Relaxed structures from a DFT study of these cases:
- perovskite SrTiO3 with 6 Pb for Sr in 8 formula units; one quasi-random cell, stress-free
- perovskite PbTiO3; stress-free

They can include metastable forms, forms that only their symmetry keeps from distorting, and reference structures, such as a clean host or a free molecule. Many lattices were held, and may come from another functional. Learned potentials proposed many of the starting structures, and made any amorphous part.

A crystal, started in the perovskite structure (Pb3SrTi4O12), loosely relaxed in PBEsol with the lattice free:
{"group": "Pmm2", "cell": {"a": 3.883, "b": 7.769, "c": 8.173}, "sites": [["O", "1a", 0, 0, 0.2314], ["O", "1a", 0, 0, 0.7381], ["O", "1b", 0, 0.5, 0.2379], ["O", "1b", 0, 0.5, 0.7252], ["O", "2g", 0, 0.2347, 0.4858], ["O", "2g", 0, 0.254, 0.9867], ["O", "2h", 0.5, 0.245, 0.2359], ["O", "2h", 0.5, 0.2516, 0.731], ["Pb", "1c", 0.5, 0, 0.0306], ["Pb", "1d", 0.5, 0.5, 0.0331], ["Pb", "1d", 0.5, 0.5, 0.5399], ["Sr", "1c", 0.5, 0, 0.5213], ["Ti", "2g", 0, 0.2466, 0.7669], ["Ti", "2g", 0, 0.25, 0.2682]]}

A crystal, started in the perovskite structure (Pb3SrTi4O12), relaxed in PBEsol with the lattice free:
{"group": "P4mm", "cell": {"a": 7.768, "c": 4.091}, "sites": [["O", "4d", 0.2556, 0.2556, 0.0294], ["O", "4e", 0, 0.2503, 0.5394], ["O", "4f", 0.2529, 0.5, 0.5314], ["Pb", "1a", 0, 0, 0.9241], ["Pb", "2c", 0, 0.5, 0.9295], ["Sr", "1b", 0.5, 0.5, 0.9678], ["Ti", "4d", 0.2517, 0.2517, 0.4663]]}

A crystal, started in the perovskite structure (Pb3SrTi4O12), relaxed in r2SCAN+rVV10 with the lattice free:
{"group": "P4mm", "cell": {"a": 7.784, "c": 4.081}, "sites": [["O", "4d", 0.2553, 0.2553, 0.0288], ["O", "4e", 0, 0.2503, 0.5387], ["O", "4f", 0.2528, 0.5, 0.5297], ["Pb", "1a", 0, 0, 0.9252], ["Pb", "2c", 0, 0.5, 0.9307], ["Sr", "1b", 0.5, 0.5, 0.9739], ["Ti", "4d", 0.2516, 0.2516, 0.4668]]}

A crystal, started in the perovskite structure (Pb3SrTi4O12), relaxed in LDA with the lattice free:
{"group": "P4mm", "cell": {"a": 7.726, "c": 3.983}, "sites": [["O", "4d", 0.255, 0.255, 0.0208], ["O", "4e", 0, 0.2506, 0.5355], ["O", "4f", 0.2534, 0.5, 0.5268], ["Pb", "1a", 0, 0, 0.9349], ["Pb", "2c", 0, 0.5, 0.9406], ["Sr", "1b", 0.5, 0.5, 0.9774], ["Ti", "4d", 0.2516, 0.2516, 0.4728]]}
